First-principles data

With HSE, we obtain for H_i near the a-La₂O₃/a-SiO₂ interface (host a-SiO₂, depth from interface 2: 3.5 Å, bonded neighbors: 1 O at q = +1, 1 Si at q = -1) (remark: one site in one model; includes a wider rearrangement of the stack; its depth differs with its charge; this method missed its lab check) a transition level above valence band of amorphous La2O3 (+1/-1) of 3.27 eV, a transition level below conduction band of amorphous La2O3 (+1/-1) of 1.45 eV, a transition level above valence band of amorphous SiO2 (+1/-1) of 5.47 eV and a transition level below conduction band of amorphous SiO2 (+1/-1) of 2.00 eV.